Task: estimate the DFT-r2SCAN result for La$_{3}$Rh$_{2}$Ge$_{4}$ [C2/m].
Answer: unscreened plasma energy of free electrons 2.92 eV, least unscreened plasma energy over polarisations 2.05 eV, lowest plasmon 13.57 eV, sunlight absorbed by an opaque piece 48 %, daylight through a 10 nm film 30 % and width of hyperbolic range 0.00 eV

Task: estimate the DFT-r2SCAN result for TbNiZn [P$\bar{6}$2m].
Answer: unscreened plasma energy of free electrons 3.86 eV, least unscreened plasma energy over polarisations 3.29 eV, lowest plasmon 14.33 eV, plasmonic quality −ε1/ε2 at 633 nm 0.20, sunlight absorbed by an opaque piece 36 % and daylight through a 10 nm film 25 %

Task: estimate the DFT-r2SCAN result for W$_{2}$RuB$_{2}$ [Immm].
Answer: unscreened plasma energy of free electrons 4.62 eV, least unscreened plasma energy over polarisations 3.37 eV, plasmonic quality −ε1/ε2 at 633 nm 0.00, sunlight absorbed by an opaque piece 38 %, daylight through a 10 nm film 16 % and width of hyperbolic range 0.00 eV

Task: estimate the DFT-r2SCAN result for SrAg$_{2}$Zn [Pnma].
Answer: unscreened plasma energy of free electrons 4.28 eV, least unscreened plasma energy over polarisations 3.58 eV, lowest plasmon 8.61 eV, plasmonic quality −ε1/ε2 at 633 nm 0.83, sunlight absorbed by an opaque piece 29 % and daylight through a 10 nm film 32 %

Task: estimate the DFT-r2SCAN result for YRh$_{2}$Sn [P6$_{3}$/mmc].
Answer: unscreened plasma energy of free electrons 4.08 eV, least unscreened plasma energy over polarisations 3.31 eV, lowest plasmon 13.11 eV, plasmonic quality −ε1/ε2 at 633 nm 0.35, sunlight absorbed by an opaque piece 40 % and daylight through a 10 nm film 28 %

Q: What does DFT-r2SCAN give for MgCuAl [Amm2]?
A: The unscreened plasma energy of free electrons is 4.27 eV, the least unscreened plasma energy over polarisations is 4.13 eV, the lowest plasmon is 13.96 eV, the plasmonic quality −ε1/ε2 at 633 nm is 0.71, the sunlight absorbed by an opaque piece is 25 % and the daylight through a 10 nm film is 15 %.

Q: What does DFT-r2SCAN give for Pd$_{8}$SiAs$_{2}$ [C2/m]?
A: The unscreened plasma energy of free electrons is 4.27 eV, the least unscreened plasma energy over polarisations is 3.39 eV, the lowest plasmon is 16.04 eV, the plasmonic quality −ε1/ε2 at 633 nm is 0.20, the sunlight absorbed by an opaque piece is 41 % and the daylight through a 10 nm film is 27 %.

Task: estimate the DFT-r2SCAN result for Hf3RhIr2Al3 [P-62m].
Answer: unscreened plasma energy of free electrons 3.60 eV, least unscreened plasma energy over polarisations 2.47 eV, lowest plasmon 18.23 eV, sunlight absorbed by an opaque piece 47 %, daylight through a 10 nm film 21 % and width of hyperbolic range 0.00 eV

Q: What does DFT-r2SCAN give for CaHg$_{4}$F$_{12}$ [I4/mmm]?
A: The unscreened plasma energy of free electrons is 2.38 eV, the least unscreened plasma energy over polarisations is 1.81 eV, the lowest plasmon is 1.87 eV, the width of clear window above plasmon is 0.40 eV, the sunlight absorbed by an opaque piece is 68 % and the daylight through a 10 nm film is 90 %.

Task: estimate the DFT-r2SCAN result for Ca$_{3}$Al$_{2}$Ge$_{2}$ [Immm].
Answer: unscreened plasma energy of free electrons 2.61 eV, least unscreened plasma energy over polarisations 0.94 eV, lowest plasmon 0.73 eV, interband onset 0.74 eV, width of clear window above plasmon 0.01 eV and sunlight absorbed by an opaque piece 58 %

Q: What does DFT-r2SCAN give for ScHf3Ti2 [P-62m]?
A: The unscreened plasma energy of free electrons is 2.53 eV, the least unscreened plasma energy over polarisations is 2.16 eV, the lowest plasmon is 8.11 eV, the sunlight absorbed by an opaque piece is 42 %, the daylight through a 10 nm film is 18 % and the width of hyperbolic range is 0.00 eV.

Task: estimate the DFT-r2SCAN result for Ti2MoZn [P4/mmm].
Answer: unscreened plasma energy of free electrons 4.56 eV, least unscreened plasma energy over polarisations 4.03 eV, lowest plasmon 13.19 eV, sunlight absorbed by an opaque piece 43 %, daylight through a 10 nm film 19 % and width of hyperbolic range 0.00 eV

Task: estimate the DFT-r2SCAN result for NbFeCoIr [Pmmm].
Answer: unscreened plasma energy of free electrons 4.58 eV, least unscreened plasma energy over polarisations 4.37 eV, lowest plasmon 9.16 eV, sunlight absorbed by an opaque piece 39 %, daylight through a 10 nm film 8 % and width of hyperbolic range 0.00 eV

Task: estimate the DFT-r2SCAN result for Sc$_{3}$Zr$_{3}$RhTe$_{2}$ [P$\bar{6}$2m].
Answer: unscreened plasma energy of free electrons 2.90 eV, least unscreened plasma energy over polarisations 1.76 eV, lowest plasmon 16.28 eV, plasmonic quality −ε1/ε2 at 633 nm 0.01, sunlight absorbed by an opaque piece 45 % and daylight through a 10 nm film 31 %

Task: estimate the r2SCAN+rVV10 result for Ti$_{2}$AsSe$_{2}$ [R$\bar{3}$m].
Answer: unscreened plasma energy of free electrons 3.08 eV, least unscreened plasma energy over polarisations 1.52 eV, lowest plasmon 8.04 eV, sunlight absorbed by an opaque piece 56 %, daylight through a 10 nm film 39 % and width of hyperbolic range 0.00 eV

Q: What does DFT-r2SCAN give for Zr$_{5}$AuSb$_{3}$ [P6$_{3}$/mcm]?
A: The unscreened plasma energy of free electrons is 2.76 eV, the least unscreened plasma energy over polarisations is 2.17 eV, the lowest plasmon is 16.30 eV, the sunlight absorbed by an opaque piece is 46 %, the daylight through a 10 nm film is 28 % and the width of hyperbolic range is 0.00 eV.

Task: estimate the DFT-r2SCAN result for Ba2SrGe6 [Immm].
Answer: unscreened plasma energy of free electrons 2.52 eV, least unscreened plasma energy over polarisations 0.83 eV, lowest plasmon 1.26 eV, interband onset 0.54 eV, width of clear window above plasmon 0.00 eV and sunlight absorbed by an opaque piece 61 %

Task: estimate the r2SCAN+rVV10 result for carbon [P6/mmm].
Answer: unscreened plasma energy of free electrons 1.93 eV, least unscreened plasma energy over polarisations 0.61 eV, lowest plasmon 7.03 eV, sunlight absorbed by an opaque piece 75 %, daylight through a 10 nm film 59 % and width of hyperbolic range 0.00 eV

Q: What does DFT-r2SCAN give for CeNi$_{2}$P$_{2}$ [I4/mmm]?
A: The unscreened plasma energy of free electrons is 2.66 eV, the least unscreened plasma energy over polarisations is 2.49 eV, the lowest plasmon is 16.88 eV, the plasmonic quality −ε1/ε2 at 633 nm is 0.19, the sunlight absorbed by an opaque piece is 46 % and the daylight through a 10 nm film is 33 %.

Q: What does DFT-r2SCAN give for Ir$_{3}$Zn [C2/m]?
A: The unscreened plasma energy of free electrons is 5.54 eV, the least unscreened plasma energy over polarisations is 3.42 eV, the plasmonic quality −ε1/ε2 at 633 nm is 0.29, the sunlight absorbed by an opaque piece is 30 %, the daylight through a 10 nm film is 13 % and the width of hyperbolic range is 0.00 eV.

Task: estimate the DFT-r2SCAN result for Ba$_{2}$Zn$_{7}$In [P$\bar{4}$m2].
Answer: unscreened plasma energy of free electrons 4.57 eV, least unscreened plasma energy over polarisations 3.84 eV, lowest plasmon 10.11 eV, plasmonic quality −ε1/ε2 at 633 nm 0.56, sunlight absorbed by an opaque piece 34 % and daylight through a 10 nm film 29 %

Task: estimate the DFT-r2SCAN result for LaNi$_{3}$Au$_{2}$ [P6/mmm].
Answer: unscreened plasma energy of free electrons 3.45 eV, least unscreened plasma energy over polarisations 2.93 eV, lowest plasmon 10.50 eV, plasmonic quality −ε1/ε2 at 633 nm 0.13, sunlight absorbed by an opaque piece 40 % and daylight through a 10 nm film 25 %

Task: estimate the DFT-r2SCAN result for La$_{3}$Pd$_{5}$ [P$\bar{6}$2m].
Answer: unscreened plasma energy of free electrons 2.56 eV, least unscreened plasma energy over polarisations 2.50 eV, lowest plasmon 10.40 eV, sunlight absorbed by an opaque piece 49 %, daylight through a 10 nm film 29 % and width of hyperbolic range 0.00 eV

Task: estimate the DFT-r2SCAN result for K2NiF4-type Cs$_{2}$AgF$_{4}$ [I4/mmm].
Answer: unscreened plasma energy of free electrons 1.68 eV, least unscreened plasma energy over polarisations 0.10 eV, lowest plasmon 1.69 eV, interband onset 0.33 eV, width of clear window above plasmon 7.23 eV and sunlight absorbed by an opaque piece 80 %

Q: What does r2SCAN+rVV10 give for calcium monofluoride [P4/nmm]?
A: The unscreened plasma energy of free electrons is 3.58 eV, the least unscreened plasma energy over polarisations is 0.59 eV, the lowest plasmon is 2.76 eV, the interband onset is 4.51 eV, the width of clear window above plasmon is 1.75 eV and the plasmonic quality −ε1/ε2 at 633 nm is 0.04.

Task: estimate the DFT-r2SCAN result for SrPd$_{3}$AgAu [P$\bar{6}$m2].
Answer: unscreened plasma energy of free electrons 3.95 eV, least unscreened plasma energy over polarisations 3.54 eV, lowest plasmon 7.40 eV, plasmonic quality −ε1/ε2 at 633 nm 0.19, sunlight absorbed by an opaque piece 42 % and daylight through a 10 nm film 26 %

Q: What does DFT-r2SCAN give for Pd$_{3}$Sn$_{2}$Sb [Cmcm]?
A: The unscreened plasma energy of free electrons is 5.56 eV, the least unscreened plasma energy over polarisations is 5.48 eV, the lowest plasmon is 14.53 eV, the plasmonic quality −ε1/ε2 at 633 nm is 0.76, the sunlight absorbed by an opaque piece is 30 % and the daylight through a 10 nm film is 30 %.

Q: What does DFT-r2SCAN give for SrPdCuZn$_{2}$ [Imm2]?
A: The unscreened plasma energy of free electrons is 5.57 eV, the least unscreened plasma energy over polarisations is 4.48 eV, the lowest plasmon is 10.70 eV, the plasmonic quality −ε1/ε2 at 633 nm is 1.1, the sunlight absorbed by an opaque piece is 29 % and the daylight through a 10 nm film is 36 %.

Task: estimate the DFT-r2SCAN result for ScZr$_{2}$Rh$_{9}$ [P4/mmm].
Answer: unscreened plasma energy of free electrons 5.70 eV, least unscreened plasma energy over polarisations 5.52 eV, lowest plasmon 9.92 eV, plasmonic quality −ε1/ε2 at 633 nm 0.65, sunlight absorbed by an opaque piece 34 % and daylight through a 10 nm film 25 %

Q: What does r2SCAN+rVV10 give for Ba4GaI2Br [P2/m]?
A: The unscreened plasma energy of free electrons is 1.78 eV, the least unscreened plasma energy over polarisations is 1.68 eV, the lowest plasmon is 10.31 eV, the sunlight absorbed by an opaque piece is 67 %, the daylight through a 10 nm film is 66 % and the width of hyperbolic range is 0.00 eV.

Task: estimate the DFT-r2SCAN result for Sc2MgCrC [P4/mmm].
Answer: unscreened plasma energy of free electrons 2.31 eV, lowest plasmon 13.99 eV, sunlight absorbed by an opaque piece 51 %, daylight through a 10 nm film 26 %, width of hyperbolic range 0.00 eV and mean interband ε2 from 800 to 2500 nm 22

Task: estimate the DFT-r2SCAN result for V$_{6}$WMn$_{2}$ [C2/m].
Answer: unscreened plasma energy of free electrons 5.05 eV, least unscreened plasma energy over polarisations 4.54 eV, lowest plasmon 11.14 eV, sunlight absorbed by an opaque piece 35 %, daylight through a 10 nm film 14 % and width of hyperbolic range 0.00 eV